Q: What does r²SCAN give for Ni3GaAl (C2/m, monoclinic)?
A: The ΔE_f is -0.46 eV/atom.

Q: What does r²SCAN give for MnFeGe2 (P6/mmm)?
A: The ΔE_f is -0.04 eV/atom.

Q: What does r²SCAN give for Sr2Mo2O5 (I4/mmm, tetragonal)?
A: The ΔE_f is -2.47 eV/atom.

Q: What does r²SCAN give for Sc2InN2 (R3m, rhombohedral)?
A: The ΔE_f is -1.41 eV/atom.

Q: What does r2SCAN+rVV10 give for ZnAuF3 (Pca21, orthorhombic)?
A: The ΔE_f is -1.83 eV/atom.

Q: What does r²SCAN give for V3Cu4 (I4/mmm, tetragonal)?
A: The ΔE_f is 0.03 eV/atom.

Task: estimate the r²SCAN result for SrMo2O7 (P1, triclinic).
Answer: ΔE_f -2.47 eV/atom

Q: What does r2SCAN+U give for Cu3MgO4 (Pmm2, orthorhombic)?
A: The ΔE_f is -1.33 eV/atom.

Task: estimate the r2SCAN+rVV10 result for Nb3Te4 (P63/m, hexagonal).
Answer: ΔE_f -0.56 eV/atom

Q: What does r2SCAN+rVV10 give for Rb2(NH2)Cl (Pmmn, orthorhombic)?
A: The ΔE_f is -1.03 eV/atom.

Task: estimate the r2SCAN+rVV10 result for GeWO5 (P-1).
Answer: ΔE_f -2.10 eV/atom

Task: estimate the r²SCAN result for TaGa2Ge2 (Pnma).
Answer: ΔE_f -0.09 eV/atom

In experiments on BN (P63/mmc), the formation enthalpy is -59.97 kcal/mol (hexagonal, 298 K, fluorine combustion calorimetry).
Task: estimate the r2SCAN+rVV10 result for h-BN (P63/mmc).
Answer: ΔE_f -1.41 eV/atom

Task: estimate the HSE06 result for Ba2CuSe3 (P21/c).
Answer: ΔE_f -1.58 eV/atom

Task: estimate the GGA-PBEsol result for Ta2MoFe6 (R-3m).
Answer: ΔE_f -0.18 eV/atom

Task: estimate the vdW-DF3-opt2 result for LiSr2BiTe (P4/nmm).
Answer: ΔE_f -1.23 eV/atom

Task: estimate the r²SCAN result for Mg2TiNbO5N (P1).
Answer: ΔE_f -2.73 eV/atom

Task: estimate the r²SCAN result for Y3CuTe5 (Cm, monoclinic).
Answer: ΔE_f -1.39 eV/atom

Task: estimate the r²SCAN result for Cr5In3Si2 (P-1, triclinic).
Answer: ΔE_f -0.03 eV/atom

Q: What does r²SCAN give for Mn2IrAl (Pnma)?
A: The ΔE_f is -0.56 eV/atom.

Q: What does r²SCAN give for HfAl3Si (I-4m2, tetragonal)?
A: The ΔE_f is -0.31 eV/atom.

Task: estimate the r2SCAN+U result for LaMnHfO5 (P21/c).
Answer: ΔE_f -3.22 eV/atom

Task: estimate the r²SCAN result for magnesium pyroarsenate (Fd-3m, cubic).
Answer: ΔE_f -1.92 eV/atom

Task: estimate the r²SCAN result for EuTiCr3As5 (P4/nmm, tetragonal).
Answer: ΔE_f -0.41 eV/atom

Q: What does r²SCAN give for GeIr2O6 (Pnma, orthorhombic) (no spin)?
A: The ΔE_f is -1.10 eV/atom.

Q: What does r2SCAN+rVV10 give for BiAlO4 (I41md, tetragonal)?
A: The ΔE_f is -1.92 eV/atom.

Q: What does r²SCAN give for HfTa2 (I4/mmm, tetragonal)?
A: The ΔE_f is 0.10 eV/atom.

Q: What does r²SCAN give for BaZrSnO5 (Imm2, orthorhombic)?
A: The ΔE_f is -2.91 eV/atom.

Q: What does r²SCAN give for K2ReCl2F4 (C2/m, monoclinic)?
A: The ΔE_f is -2.35 eV/atom.

Task: estimate the r²SCAN result for Nb3VN4 (P63/mmc).
Answer: ΔE_f -1.30 eV/atom

Q: What does r²SCAN give for Ba2PdMoTe4 (P63/m, hexagonal)?
A: The ΔE_f is -1.05 eV/atom.

Q: What does r2SCAN+rVV10 give for lithium indium telluride (Pna21, orthorhombic)?
A: The ΔE_f is -0.74 eV/atom.